Simulation summary

Q: What does transition-state theory on rev-vdW-DF2//r2SCAN+rVV10 give for RuO4 adsorbed on a full inhibitor layer of butanethiol (bound by BuSH → C4H9S* + ½ H2; 6.1 per nm²), less one molecule per cell, on bare copper(111) (at a gas pressure of 10 Pa, in a 1.48 nm² simulation cell) (remark: not checked against measurements; its electronic state is in doubt; with estimated vibrations)?
A: The base-10 logarithm of the equilibrium fractional coverage of the intact adsorbate at 250 °C, without reactions is 0.0.

Q: What does HSE06 ΔSCF on r2SCAN+rVV10 geometries give for bare β-Ga2O3(010) (remark: its lab check passed, but had no case like this; the surface is metastable, as it has a lower form; its calibration, in a metal, may not carry over)?
A: The binding energy E$_b$ of the 2p3/2 level of interior gallium approximately 4 Å deep (with respect to the vacuum level, aligned to one measured peak) is 1123.21 eV.

Q: What does r2SCAN + T-matrix and Boltzmann transport give for a Ni$_\text{C}$ center in 4H-carborundum in P6$_3$mc (4H polytype, Ni displaced from the quasi-cubic C site into a vacancy-interstitial-like configuration, q = +2, defect density 1e20 cm^-3, without phonon-carrier scattering) (remark: this method missed its lab check on dopants that give free carriers)?
A: The average mass-only phonon-defect scattering rate at 2 THz is 0.22 ns⁻¹, the average mass-only phonon-defect scattering rate at 3 THz is 1.3 ns⁻¹, the average mass-only phonon-defect scattering rate at 4 THz is 5.6 ns⁻¹, the average mass-only phonon-defect scattering rate at 6 THz is 76 ns⁻¹, the average mass-only phonon-defect scattering rate at 8 THz is 130 ns⁻¹ and the average mass-only phonon-defect scattering rate at 12 THz is 53 ns⁻¹.

Q: What does PBEsol + Landauer transport give for Co at the Σ11 (113) symmetric tilt boundary about [1-10] in fcc Ir (occupying Ir lattice sites, 1.17 solutes per nm²) (remark: the same calculation in r2SCAN missed its lab check on pure metals' clean boundaries; what a magnetic solute adds depends strongly on the functional; may not be converged)?
A: The additional specific resistance due to the solute is 0.027 fΩ m², the specific resistance (resistance × area) is 0.306 fΩ m², the mean electron reflection probability is 38.6 % and the area-normalised Landauer conductance, G/A is 1.261 ×10¹⁵ S/m².

Task: estimate the HSE06-D3(BJ)//r2SCAN+rVV10 result for the reaction SiH3Cl(g) → SiH3* + Cl* (dissociative adsorption) at the two atoms of one dimer (bare Si and bare Si) on Si(001)-(2×1):H surface, apart from the reacting sites (in-plane supercell area 2.36 nm²) (remark: r2SCAN+rVV10 missed its lab check on barriers).
Answer: activation barrier from the adsorbed state 0.19 eV, apparent barrier referenced to separated reactants -0.42 eV, reverse barrier 2.19 eV and overall reaction barrier, maximum energy rise from any state to a subsequent state 0.19 eV

Q: What does transition-state theory on HSE06-D3(BJ)//r2SCAN+rVV10 give for the reaction aniline → NHPh* + H* (by N-H scission) on amorphous Al$_2$O$_3$ with 7.2 × 10¹⁴ F atoms/cm² (at a gas pressure of 10 Pa, in a 1.11 nm² simulation cell) (remark: r2SCAN+rVV10 missed its lab check on sticking probabilities; includes a rearrangement of the surface; one patch of a glass that a learned potential made; the product can fall back, so it assumes a further step that takes 1 s; the slab has a lower form; with estimated vibrations)?
A: The log10 of the site-normalised net rate (s⁻¹) at 150 °C, parallel reactions not considered is -18.7, the log10 of the site-normalised net rate (s⁻¹) at 250 °C, parallel reactions not considered is -15.1, the log10 of the site-normalised net rate (s⁻¹) at 350 °C, parallel reactions not considered is -12.7 and the log10 of the site-normalised net rate (s⁻¹) at 450 °C, parallel reactions not considered is -11.3.

Q: What does DFT-r2SCAN give for an O atom (bonded to 1 In, 1 Ga and 1 Zn; 2.37 Å from the defect) at interstitial H (charge -1; as a hydroxyl; nearest metals Zn at 2.4 Å, Ga at 2.6 Å, In at 2.6 Å, In at 2.7 Å and Ga at 2.9 Å) in amorphous InGaZnO4 of low density (5.24 g/cm³) (remark: such values missed their lab check; a learned potential made the glass; metals trap two of the electrons, and in HSE06 such forms are almost never as stable as charge +1)?
A: The ¹⁷O quadrupole coupling constant (C_Q) is 4.95 MHz and the asymmetry parameter of the nuclear quadrupole interaction is 0.87.

Task: estimate the DFT (LDA) result for zinc-blende-type AlN alloyed with Zr, with cation-site fractions of 18.8% Zr and 6.25% compensating vacancies (0 GPa, Al$_{36}$Zr$_9$N$_{48}$ quasirandom supercell, single configuration) (remark: not checked against measurements).
Answer: lattice constant a 4.442 Å

Q: What does DFT-PBEsol give for rs-GaN with 4.17 cation% Sb (0 GPa, Ga$_{46}$Sb$_2$N$_{48}$ quasirandom supercell, single configuration) (remark: not checked against measurements; an electronic state is unsure)?
A: The lattice constant a is 4.260 Å.

Task: estimate the B3LYP-D4/C-PCM result for the third intermediate in the aqueous cleavage of the Si-O bond of SiF3-OSi(OH)3 (a cluster model of SiO2) by HF with H3O⁺ (3 further explicit waters, etchant at 1 mol/L, its parts already together, associative path; at this point: adduct).
Answer: distance between the central Si and the leaving O 1.918 Å

Task: estimate the DFT-r2SCAN result for an O atom (bonded to 3 In and 1 Zn; 2.71 Å from the defect) at an O vacancy holding one H (charge -1; as H on metal; the missing O was bonded to 3 In; nearest metals In at 1.9 Å, In at 2.0 Å, In at 2.4 Å, In at 2.7 Å and Zn at 4.0 Å) in amorphous In-Zn oxide (In:Zn = 5:1) (remark: not checked against measurements; a learned potential made the glass; the structure isn't a minimum in HSE06; it may ionize in a larger cell; metals trap two of the electrons, and in HSE06 such forms are almost never as stable as charge +1; without the cell's charged background, about 0.2 eV higher per unit of positive charge; with the core hole its sign may differ).
Answer: initial-state chemical shift of the O 1s binding energy from its mean in the defect-free film -0.03 eV and O 1s binding energy shift without final-state effects, relative to the same atom in the absence of the defect 0.04 eV

Q: What does HSE06 on r2SCAN geometries give for a Zn atom (bonded to 4 O; 3.92 Å from the defect) at an O vacancy (charge +2; the missing O was bonded to 4 Zn; nearest metals Zn at 1.9 Å, Zn at 2.3 Å, Zn at 2.3 Å, Zn at 2.6 Å and Zn at 3.1 Å) in In-Zn-O in the amorphous phase (In:Zn at. ratio 1:5) (remark: such values missed their lab check; a learned potential made the glass; the sign means little, as η is near 1)?
A: The QCC C_Q for Zn-67 is -19.7 MHz.

Q: What does RPBE on r2SCAN+rVV10 geometries give for Au on free-standing pristine 1L 1H-MoS$_2$ under +6% biaxial strain (tensile) (remark: not checked against measurements)?
A: The cross-layer diffusion barrier starting at the landing site is 2.41 eV.

Q: What does harmonic transition-state theory on rev-vdW-DF2 give for splitting of Mo(CH$_2$CHCH$_2$)(CO)$_2$* into co-products Mo(CH$_2$CHCH$_2$)(CO)* and CO* on the (110) face of molybdenum (remark: this method missed its lab check on barriers)?
A: The log10 k$_{fwd}$ (s⁻¹) at 200 °C is 10.0, the log10 k$_{fwd}$ (s⁻¹) at 300 °C is 10.7, the log10 k$_{fwd}$ (s⁻¹) at 400 °C is 11.1 and the lg(k$_{rev}$/s⁻¹) at 300 °C, site-normalised, unit coverages is 10.4.

Q: What does LAK ΔSCF on r2SCAN geometries give for an O atom (neighbours Zn at 1.96 Å (which has 4 O), Zn at 1.99 Å (5 O), Zn at 2.07 Å (4 O), In at 2.18 Å (5 O)) in amorphous In-Ga-Zn-O (In:Ga:Zn = 5:1:6) (no defects, quench #4) (remark: not checked against measurements; a learned potential made the glass)?
A: The core-electron binding energy shift ΔCEBE of O 1s from the O mean in the defect-free film is -0.05 eV.

Q: What does scalar-relativistic r2SCAN give for the isolated neutral Ne–Y diatomic system (lowest state found, φ defined by V(r) = (Z_1Z_2e²/4πε_0r)φ(r)) (remark: not checked against measurements)?
A: The Coulomb screening factor for atoms 0.2 Å apart is 0.267, the Coulomb screening factor for atoms 0.25 Å apart is 0.209, the Coulomb screening factor for atoms 0.3 Å apart is 0.164, the Coulomb screening factor for atoms 0.35 Å apart is 0.131, the Coulomb screening factor for atoms 0.4 Å apart is 0.106 and the Coulomb screening factor for atoms 0.45 Å apart is 0.0872.

Q: What does HSE06-D3//r2SCAN+rVV10 give for MeSH adsorbed on amorphous SiO2 with 4.1 F per nm² (non-dissociative adsorption, θ = 0.69 nm⁻²) (remark: not checked against measurements; one small patch, and a learned potential made the glass; the surface is metastable, as it has a lower form)?
A: The binding energy to the surface (negative if bound) is -0.44 eV.

Task: estimate the harmonic free energies on rev-vdW-DF2 result for CoSi$_2$(110) slab with Co/Si termination and a CO adsorbate layer (slab cell with a surface area of 1.21 nm²) (remark: not checked against measurements; rough, and ignores reactions).
Answer: equilibrium coverage at 200 °C and 10 Pa CO 4.9 per nm², equilibrium coverage at 300 °C and 10 Pa CO 4.9 per nm² and equilibrium coverage at 400 °C and 10 Pa CO 4.9 per nm²

Q: What does scalar-relativistic r2SCAN give for an isolated pair of neutral Kr and Hf atoms (lowest electronic state found)?
A: The energy of the next electron configuration found above the lowest at 0.35 Å separation is 0.99 eV, the energy of the next electron configuration found above the lowest at 0.4 Å separation is 0.16 eV, the energy of the next electron configuration found above the lowest at 0.45 Å separation is 0.38 eV, the energy of the next electron configuration found above the lowest at 0.5 Å separation is 0.03 eV, the energy of the next electron configuration found above the lowest at 0.6 Å separation is 0.90 eV and the energy of the next electron configuration found above the lowest at 0.7 Å separation is 0.84 eV.

Task: estimate the r2SCAN-D4/SMD//B3LYP-D4 with no outer waters and a literature proton hydration energy result for the acid dissociation [Ru(SO$_4$)(H$_2$O)$_5$]⁺ ⇌ [Ru(SO$_4$)(OH)(H$_2$O)$_4$] + H⁺ in water (ligand, in any protonation state: sulfate) (remark: the same calculation in ωB97M-V/SMD missed its lab check; the method's mean absolute error on like measurements is 4.0 log units).
Answer: pKa value at 25 °C -0.8

Task: estimate the ωB97X-D3(BJ) result for the prereactive complex in the gas-phase abstraction reaction of TiBr$_4$ with CH$_3$ forming TiBr$_3$ and CH$_3$Br (spin-1/2 state).
Answer: entropy minus the summed entropies of the isolated reactants, all at 1 bar and 298 K -122.0 J/(mol K), d(Ti–C) of the additional bond between the reactants 2.86 Å, Mayer bond order (MBO) of the additional Ti–C bond linking the reactants 0.25, Hirshfeld charge of the first reactant fragment -0.09 e and α minus β electron population on the first reactant's atoms 0.20

Task: estimate the r2SCAN+rVV10 result for the reaction O-H* + Ru(EtCp)2 → O-Ru(EtCp)* + EtCpH (Ru(EtCp)2 = bis(ethylcyclopentadienyl)ruthenium) at a full inhibitor layer of ethanol (bound by EtOH + OH* → C2H5O* + H2O; 4.5 per nm²), less one molecule per cell, on m-ZrO$_2$(-111) hydroxylated with 4.5 bridging OH nm⁻² (in-plane cell area 1.33 nm²).
Answer: atoms-in-molecules (AIM) charge of the reacting O atom at the transition state -1.16 e, atoms-in-molecules (AIM) charge of the reacting H atom at the transition state 0.35 e, atoms-in-molecules (AIM) charge of the reacting Ru atom at the transition state 0.85 e and atoms-in-molecules (AIM) charge of the reacting C atom at the transition state -0.18 e

Q: What does DFT (LDA) give for Hf$_{0.5}$Zr$_{0.5}$O$_2$ (polar orthorhombic, No. 29) doped with Y and Ta on 6.25% and 6.25% of the cation sites respectively ((001) film with ε$_{xx}$ = ε$_{yy}$ = -2% in the film plane, one quasirandom Hf$_{14}$Zr$_{14}$Y$_2$Ta$_2$O$_{64}$ supercell, monodomain, index 1 for the long axis, index 3 for the polarization direction relative to fluorite) (remark: not checked against measurements)?
A: The out-of-plane d$_{33}$,f of a substrate-clamped film is -2.62 pm/V.

Q: What does harmonic transition-state theory on optB88-vdW//rev-vdW-DF2 give for AlH(CH$_3$)$_2$_ad → AlH(CH$_3$)_ad + CH$_3$_ad on CuAl$_2$(001) (θ phase, Al-terminated, 6.8 preadsorbed CH$_3$/nm²) (slab cell with a surface area of 1.46 nm²) (remark: the same calculation in rev-vdW-DF2 missed its lab check on clean surfaces' barriers; the surface itself rearranges; the layer rearranges into a higher form than its reference, and a lower one may exist; the saddle has no imaginary mode on a rigid slab)?
A: The log10 k$_{fwd}$ (s⁻¹) at 200 °C is 6.0, the log10 k$_{fwd}$ (s⁻¹) at 300 °C is 7.1, the log10 k$_{fwd}$ (s⁻¹) at 400 °C is 8.0 and the lg(k$_{rev}$/s⁻¹) at 300 °C, site-normalised, unit coverages is 9.4.